Computed values

Cl at the (11-24)[1-100] symmetric tilt grain boundary in hcp Ru, substitutional at Ru site, 1.55 solute atoms/nm²
functional: r²SCAN
nearest-neighbor Cl-Ru distance (shortest): 2.32 Å
Bader charge of the Cl solute: -0.56 e
change in grain boundary normal expansion with respect to the clean boundary: -0.02 Å

non-crystalline In-Zn oxide of metal composition In:Zn = 1:2, O atom (bonded to 1 In and 3 Zn; 3.09 Å from the defect) at an O vacancy (charge 0; the missing O was bonded to 2 In and 1 Zn; nearest metals Zn at 1.6 Å, In at 1.7 Å, In at 1.8 Å, In at 3.3 Å and Zn at 3.6 Å)
functional: r²SCAN
remark: such values missed their lab check; a learned potential made the glass
¹⁷O NMR quadrupolar coupling parameter C_Q: -2.44 MHz
asymmetry parameter η of the electric field gradient tensor: 0.82

β-Ga2O3 (space group C2/m), Al on Ga's site next to Ca on Ga's site, charge 0, spin 1/2, on the Ga site with 6 O at a mean 2.00 Å and the Ga site with 6 O at a mean 2.00 Å, about C1 symmetry, nucleus: Ga with 4 O at 1.83 to 1.87 Å, 4.19 Å from the atom with the most spin
functional: DD-PBE0 on HSE06 geometries
CQ(⁶⁹Ga): 14.9 MHz
site spin magnetisation (Voronoi-cell integration): 0.001 electrons

interstitial Ag near the interface of amorphous Al2O3 on amorphous InGaZn4O7, 0.1 Å into the amorphous InGaZn4O7 from interface 1, bonded to 4 O at charge +3, bonded to 4 O + 1 Zn at charge +1
functional: HSE
remark: one site in one model; its depth differs with its charge
net spin magnetic moment in charge state +2: 1 μB
nearest-neighbor distance of the Ag atom, to O, charge state +2: 2.076 Å
IAO-based partial atomic charge on Ag at total charge +2: 1.09 e
Hirshfeld spin on the main spin-bearing atom, Ag, q = +2: 0.40 μB

amorphous phase of In-Ga-Zn-O with 3:2:1 cation stoichiometry, O atom (of a hydroxyl; neighbours Ga at 2.05 Å (which has 5 O), In at 2.25 Å (3 O), In at 2.28 Å (6 O); H at 1.021 Å; 1.02 Å from the defect) at interstitial H (charge -1; as a hydroxyl; nearest metals Ga at 2.3 Å, Ga at 2.5 Å, In at 2.6 Å, In at 3.1 Å and In at 3.2 Å)
functional: r²SCAN
remark: such values missed their lab check; a learned potential made the glass; metals trap two of the electrons, and in HSE06 such forms are almost never as stable as charge +1; includes a lasting rearrangement of the glass; the sign means little, as η is near 1
¹⁷O NMR quadrupolar coupling parameter C_Q: -5.17 MHz
asymmetry parameter η of the electric field gradient tensor: 0.94

vanadium mononitride (space group P-6m2), Sn diffusion by exchange with a vacancy, substitutional on the N site, paired with V_N
functional: PBEsol on r2SCAN geometries
remark: not checked against measurements; a structure wasn't relaxed in its final electronic state; an upper bound; activation energies built on it missed their lab check
activation energy for migration within the (001) plane: 3.66 eV
upper-bound activation energy for migration in three dimensions: 4.15 eV
maximum saddle-point energy of the dopant-moving jumps, with the lowest dopant–vacancy pair as zero: 2.47 eV

individual P atom on an uncovered RuAl(110) substrate
functional: rev-vdW-DF2
remark: not checked against measurements
adsorption energy relative to the free atom (negative = bound): -5.444 eV

ferroelectric orthorhombic (Pca2_1) Hf0.5Zr0.5O2(111) sandwiched between short-circuited Ir(111) electrodes, 6 cation planes thick, ordered alloy, fcc Ir strained to fit the film, abrupt single-domain model, polarization counted from cubic fluorite, with 1/2 O added for each outermost cation at its top interface, polarized away from the top interface, planes counted from the interface that the polarization points away from
functional: r2SCAN+rVV10
remark: not checked against measurements
N(EF) in cation plane 1: 0.018 per eV per cation
N(EF) in cation plane 2: 0.0010 per eV per cation
N(EF) in cation plane 3: 5.7e-05 per eV per cation
N(EF) in cation plane 4: 0.00015 per eV per cation
N(EF) in cation plane 5: 0.0031 per eV per cation
N(EF) in cation plane 6: 0.060 per eV per cation

Mo3Si (space group Pm-3n), dissolved Ti, rich limits set by the pure elements or spontaneous vacancies, ignoring other compounds
functional: optB86b-vdW on r2SCAN geometries
remark: not checked against measurements
Mo-rich equilibrium activation enthalpy of interstitial diffusion, with its most stable site as the zero of energy: 8.10 eV
Si-rich equilibrium activation enthalpy of interstitial diffusion, with its most stable site as the zero of energy: 8.51 eV

one Pt adatom on the Mo(110) surface biaxially compressed by 3%
functional: r2SCAN+rVV10
remark: not checked against measurements
hopping diffusion barrier E_hop along the lowest-barrier direction: 0.600 eV

Si(100)-(2×1):H,OH with one of each on every dimer and all OH along the same edge of the row, Ga atom (in C2H6Ga; bonded to 2 C, and to 2 O of the surface) of the adsorbed product of the step O-H* + GaMe3 → O-GaMe2* + CH4, coverage = 0.85/nm2
functional: r2SCAN ΔSCF on r2SCAN+rVV10 geometries
remark: not checked against measurements; the surface is metastable, as it has a lower form; the product may have lower forms
Ga 2p3/2 XPS chemical shift vs. Ga bonded to 3 C in gas-phase TMGa: -1.30 eV
initial-state term of the Ga 2p3/2 BE shift, ref. Ga bonded to 3 C in gaseous GaMe3: -0.06 eV
final-state effect on the Ga 2p3/2 core-level binding-energy shift relative to Ga bonded to 3 C in gas-phase Ga(CH3)3: -1.24 eV

bare Ir(111), Cl atom (bonded to W) of intact adsorbed WCl5, coverage 0.98 per nm²
functional: r2SCAN ΔSCF on r2SCAN+rVV10 geometries
remark: its lab check passed, but had no case like this; a charge-transfer final state, so the main line may lie higher
binding energy of the Cl 2p3/2 photoemission line (zero at the Fermi level, calibrated using one measured line): 197.55 eV

amorphous phase of In-Ga-Zn-O with 1:2:1 cation stoichiometry, O atom (bonded to 1 In, 1 Ga and 1 Zn; 3.75 Å from the defect) at interstitial H (charge -1; as H on metal; nearest metals Zn at 1.6 Å, Ga at 1.9 Å, Ga at 3.0 Å, Ga at 3.1 Å and Ga at 3.2 Å)
functional: r²SCAN
remark: not checked against measurements; a learned potential made the glass; usually not the lowest form at this charge; without the cell's charged background, about 0.2 eV higher per unit of positive charge; with the core hole its sign may differ
initial-state ΔBE(O 1s) vs. the O mean in the defect-free film: 0.05 eV
initial-state chemical shift of the O 1s XPS binding energy from the same atom's defect-free value: 0.00 eV

the aqueous cleavage of the Si-O bond of SiF3-OSiH3 (a cluster model of SiO2) by H2F3⁻, 3 further explicit waters, etchant at 1 mol/L, associative path
functional: ωB97M-V/C-PCM//B3LYP-D4
remark: this method missed its lab check
Gibbs energy at 25 °C of the 2nd TS (Si–F bond formation, 4 hydrogen transfers) minus that of the separated reactants: 17.8 kJ/mol
Gibbs free energy of the second intermediate (adduct) relative to the separated reactants at 25 °C: -30.0 kJ/mol
Gibbs energy ΔG of the Si–O bond-breaking transition state TS3 at 25 °C referenced to infinitely separated reactants: -7.9 kJ/mol

BCl(NiPr2)⁻ formation by gas-phase elimination of atomic Cl from BCl2(NiPr2)⁻
functional: ωB97M-V//ωB97X-D3(BJ)
remark: not checked against measurements; the ion is at best metastable; a dipole-bound anion wouldn't show in this basis
energy of dissociation at 0 K: 3.92 eV

V_O+H complex in a-InYO with In:Y = 5:1
functional: DD-PBE0
remark: a learned potential made the glass; not checked against measurements; leaves out levels buried in the valence band; some of its traps are shallow in r2SCAN, and may ionise in a larger cell
std. dev. over sites of the occupied defect KS level, charge -1: 0.29 eV